1. elementary step CHNH* → CH* + NH* on Al₃Sc(111) with mixed Al/Sc termination: optB88-vdW//rev-vdW-DF2 (remark: not checked against measurements) reaction energy relative to isolated adsorbed species, without coadsorbate interactions -0.89 eV